Ta2C(0001) [P-3m1] on an Y5Si3(0001) [P6_3/mcm] substrate was studied in r²SCAN+rVV10, where its work of separation equals 3.67 J/m², its shortest distance across equals 2.62 Å and its contact potential equals 1.35 eV.
Within r²SCAN+rVV10 with HSE06 band edges, RbPrSe2(0001) [R-3m] covered by CaI2(0001) [P-3m1] (remark: 4f levels left out) is found to have a valence offset (film less substrate) of -3.72 eV and a conduction offset (film less substrate) of -1.95 eV.
La(111) [Fm-3m] on an Al(111) [Fm-3m] substrate was studied in r²SCAN+rVV10, where its work of separation equals 2.23 J/m², its shortest distance across equals 2.90 Å and its contact potential equals -0.743 eV.
P3121 IrGe4(0001) on P212121 BaSiO3(001) was studied in r²SCAN+rVV10, where its shortest distance across equals 1.96 Å and its interface dipole equals 2.57 eV.
Within r²SCAN+rVV10, BaO(100) [Fm-3m] on a Nd2O2Te(101) [I4/mmm] substrate, lattice match 2 is found to have a work of separation of 1.13 J/m², a shortest distance across of 2.31 Å and an interface dipole of -0.494 eV.
Within r²SCAN+rVV10, PdGa(100) [P2_13] on a ZnSiAs2(100) [I-42d] substrate (remark: this method failed a lab check: work of separation) is found to have a work of separation of 1.12 J/m².
Within r²SCAN+rVV10 with HSE06 band edges, a TaB2(0001) [P6/mmm]/MoTe2(0001) [P6_3/mmc] Schottky contact (remark: this method failed a lab check: a barrier's change between two metals on one substrate) is found to have an electron barrier of 0.427 eV and a hole barrier of 0.782 eV.
the Sb(01-12)/ML BiOCl contact was studied in r²SCAN+rVV10 with HSE06 band edges (remark: this method failed a lab check: a barrier's change between two contacts, against spectra), where its hole barrier equals 3.74 eV.
Within r²SCAN+rVV10, the ZrN(100)/ML PtSe2 contact is found to have a unrelaxed work of separation of 1.62 J/m², a spacing of 2.78 Å, a work function of the contact of 2.17 eV and a change of vacuum level on adding the sheet of 2.51 eV.
Pm-3m CoGa(111) on P2/c GdTaO4(010) was studied in r²SCAN+rVV10 (remark: this method failed a lab check: work of separation), where its work of separation equals 1.50 J/m².
Within r²SCAN+rVV10, Ag(100) [Fm-3m] on a NdS2(100) [P2_1/c] substrate (remark: this method failed a lab check: work of separation) is found to have a work of separation of 0.960 J/m².
Fm-3m TiN(100) on P4/nmm AcOCl(001) was studied in r²SCAN+rVV10, where its shortest distance across equals 2.69 Å and its interface dipole equals 0.108 eV.